[r2SCAN+rVV10] SrNa6I8 in Fm-3m, No. 225: energy above hull = 7 meV/atom, cohesive energy = 2.92 eV/atom, density = 3.89 g/cm³, formation energy with spin-orbit coupling = -1.544 eV/atom
[DFT (r2SCAN)] NiCo2Zr in P4/mmm, No. 123: energy of formation = -0.16 eV/atom
[r2SCAN+rVV10 shifted to the HSE06 gap] PaCa2Cs3S6 in C2/m, No. 12: refractive index at long wavelengths = 2.10, electronic permittivity = 4.40, refractive index at 589 nm = 2.18, birefringence at long wavelengths = 0.024, birefringence at 589 nm = 0.032, Abbe number = 16
[DFT (r2SCAN)] Sr6Rh2Au in P-31m: states at the Fermi level = 0.60 per eV per atom